First-principles data

SnGeSb4Te8, sheet by PBEsol → effective mass of electrons 0.10 m₀
ScYAl2O6 (P4/mmm) by PBEsol → effective mass of electrons 0.66 m₀
Tl3AsSe3 (R3m), (10-10) in-plane biaxial strain of +2%, no out-of-plane cell relaxation by WC → effective mass of electrons 0.31 m₀
AsTaO4 (Cmmm), under 3 GPa by GLLB-SC → effective mass of electrons 0.46 m₀